DFT results

## TlSe-type InGaTe2 (I4/mcm)
MS-PBEl results
heat of formation: -0.26 eV/atom

## trigonal Cu$_4$Pt$_3$Ta$_3$ (P3m1, No. 156)
EAM (force field) results
lowest optical-branch frequency at the BZ center (negative for an imaginary mode): 16.08 1/cm

## V6NiSn (Pm-3)
DFT (PBEsol) results
volume per atom: 13.5 A^3/atom

## tetragonal Hg$_4$PbS$_3$Se$_2$ (I4mm, No. 107)
DFT (r2SCAN) results
electronic density of states near the Fermi level (within about 0.2 eV): 0.277 states/eV per atom